r²SCAN+SOC predicts that an AuSr2(001) slab in Pnnm, no. 58 (11.2 Å film) has a surface energy of 0.56 J m⁻². HSE06 predicts that the (0001) surface of MgPt3Ga3 in R-3 (11.5 Å film) (remark: doubtful: it includes the strain energy of another functional's geometry) has a surface energy of 1.10 J m⁻². PET-MAD-S 1.6 (machine-learned potential) gives a GaNTi6(11-20) slab in R-3, no. 148 (7.7 Å film) a surface energy of 2.26 J m⁻². MS-B86bl predicts that the (11-20) surface of NbAuAl in P-6m2 (8.7 Å film) (remark: doubtful: it includes the strain energy of another functional's geometry) has a surface energy of 1.72 J m⁻². HSE06 predicts that a strontium peroxide(100) slab in Immm, no. 71 (18.9 Å film) has a surface energy of 0.81 J m⁻². r²SCAN+SOC predicts that a MoPt3(110) slab in Pmmm, no. 47 (4.5 Å film) (remark: doubtful: it includes the strain energy of another functional's geometry) has a surface energy of 1.82 J m⁻². PBEsol predicts that a GeRuSc2Si(010) slab in C2/m, no. 12 (6.1 Å film) has a surface energy of 2.10 J m⁻². PET-MAD-S 1.6 (machine-learned potential) predicts that a niobium digermanide(0001) slab in P6_422, no. 181 (11.3 Å film) has a surface energy of 1.78 J m⁻². r²SCAN predicts that a Ge6MoZr2(001) slab in C222, no. 21 (20.6 Å film) has a surface energy of 1.48 J m⁻². PET-OMat-S (machine-learned potential) gives a BaFe2O6Sr2(101) slab in I4/mmm, no. 139 (3.8 Å film) (remark: not the ground state) a surface energy of 0.64 J m⁻². PET-OMAD-S (machine-learned potential) predicts that a BiKSeTe(11-20) slab in R3m, no. 160 (6.6 Å film) has a surface energy of 0.46 J m⁻². SCAN+rVV10 predicts that a GeIrMg(100) slab in P4/nmm, no. 129 (12.2 Å film) (remark: doubtful: it includes the strain energy of another functional's geometry) has a surface energy of 1.65 J m⁻². WC predicts that an Ag4BaSb2(100) slab in P4_2/mnm, no. 136 (12.7 Å film) has a surface energy of 0.73 J m⁻². HISS gives the (010) surface of Na5InO4 in Pmmn (7.6 Å film) (remark: doubtful: it includes the strain energy of another functional's geometry) a surface energy of 0.76 J m⁻². r²SCAN predicts that an Al3NbPd2(101) slab in P4/mmm, no. 123 (11.3 Å film) has a surface energy of 1.90 J m⁻². PBEsol gives an AgAuIn2Ni(11-20) slab in P3m1, no. 156 (8.8 Å film) a surface energy of 0.99 J m⁻². BLYP gives a PPd8Si2(110) slab in C2/m, no. 12 (3.9 Å film) (remark: doubtful: it includes the strain energy of another functional's geometry) a surface energy of 0.91 J m⁻². PET-MAD-S 1.6 (machine-learned potential) gives the (010) surface of Mg2Zn2S3Te in Cm (8.0 Å film) a surface energy of 0.41 J m⁻². MACE-MPA-0 (machine-learned potential) gives a Mg2O3Sr(100) slab in Immm, no. 71 (6.7 Å film) a surface energy of 1.17 J m⁻². PBEsol predicts that the (010) surface of V6Mo2Mn in C2/m (4.3 Å film) has a surface energy of 2.97 J m⁻². PBEsol gives a Ga2NiY(001) slab in Cmcm, no. 63 (9.9 Å film) a surface energy of 1.68 J m⁻². PBEsol predicts that a Mn3Pt(311) slab in Pm-3m, no. 221 (5.4 Å film) (remark: doubtful) has a surface energy of 2.77 J m⁻². PBEsol gives a HfMo8Nb2(110) slab in C2/m, no. 12 (9.3 Å film) a surface energy of 3.32 J m⁻². r²SCAN gives an AsCsZn(010) slab in C2/m, no. 12 (10.4 Å film) a surface energy of 0.48 J m⁻². r²SCAN+SOC predicts that a GePd5PtSi2(010) slab in Amm2, no. 38 (5.6 Å film) (remark: doubtful: it includes the strain energy of another functional's geometry) has a surface energy of 1.57 J m⁻². HSE06 gives an Al2Cu4ScTi(110) slab in I4_1/amd, no. 141 (4.3 Å film) (remark: doubtful: it includes the strain energy of another functional's geometry) a surface energy of 1.75 J m⁻². SevenNet-0 (machine-learned potential) predicts that a Ga2Ni5Sb(100) slab in I4/mmm, no. 139 (5.6 Å film) has a surface energy of 1.23 J m⁻². HSE06 gives a cesium calcium iodide(10-10) slab in R-3c, no. 167 (7.5 Å film) a surface energy of 0.16 J m⁻². PBEsol predicts that a Co2Ti3W(101) slab in P4/mmm, no. 123 (11.5 Å film) has a surface energy of 2.88 J m⁻². r²SCAN+SOC predicts that an Al4As3GaP2(11-20) slab in R3m, no. 160 (4.0 Å film) has a surface energy of 0.70 J m⁻². PET-OMat-S (machine-learned potential) gives a FeSiY(100) slab in P4/nmm, no. 129 (8.0 Å film) a surface energy of 1.58 J m⁻². WC gives a Hf3N4Sc2(10-10) slab in P-3m1, no. 164 (11.0 Å film) (remark: doubtful: it includes the strain energy of another functional's geometry) a surface energy of 3.03 J m⁻².